Computed values

According to LDA, Cu10SnGe (C2/m) (remark: doubtful: it includes the strain energy of another functional's geometry) has a formation energy from the elements of 0.02 eV atom⁻¹. At the r2SCAN+SOC level, orthorhombic La2In3Ge (Pmm2) shows a formation energy from the elements of -0.67 eV atom⁻¹. According to MACE-MPA-0 (machine-learned potential), LaCu2Pt3 (Cmmm) has a formation energy from the elements of -0.66 eV atom⁻¹. At the r2SCAN+D3(BJ) level, rhombohedral ZnAlAsS (R3m) (remark: doubtful: it includes the strain energy of another functional's geometry) shows a formation energy from the elements of -0.82 eV atom⁻¹. At the PET-MAD-S 1.6 (machine-learned potential) level, chalcopyrite ZnGeSb2 shows a formation energy from the elements of -0.06 eV atom⁻¹. According to PBEsol, La2PdGa (Amm2) has a formation energy from the elements of -0.64 eV atom⁻¹. According to PBEsol, tetragonal Ba2HfS4 (I4/mmm) has a formation energy from the elements of -1.99 eV atom⁻¹. At the TM level, CdZnTe2 (R3m) shows a formation energy from the elements of -0.32 eV atom⁻¹. At the PET-MAD-S 1.6 (machine-learned potential) level, Zr3TaV4Ge4 (I4mm) shows a formation energy from the elements of -0.66 eV atom⁻¹. According to PET-MAD-S 1.6 (machine-learned potential), trigonal CdSb2 (P-3m1) has a formation energy from the elements of 0.04 eV atom⁻¹. At the LDA level, rhombohedral In2Ga5P7 (R3m) (remark: doubtful: it includes the strain energy of another functional's geometry) shows a formation energy from the elements of -0.33 eV atom⁻¹. According to HSE06, tetragonal Sb2CrO2Te3 (I4/mmm) has a formation energy from the elements of -0.44 eV atom⁻¹. At the TM level, orthorhombic Hf2ZrPd3Zn6 (Imm2) (remark: doubtful: it includes the strain energy of another functional's geometry) shows a formation energy from the elements of -0.43 eV atom⁻¹. At the HSE06 level, tetragonal Pt6GaGe (I-42m) shows a formation energy from the elements of -0.53 eV atom⁻¹. According to MACE-MPA-0 (machine-learned potential), rhombohedral HgIn4P4Se (R3m) has a formation energy from the elements of -0.23 eV atom⁻¹. According to RPA@r2SCAN, tetragonal Ti2PdIn (P4/mmm) (remark: doubtful: it includes the strain energy of another functional's geometry) has a formation energy from the elements of -0.37 eV atom⁻¹.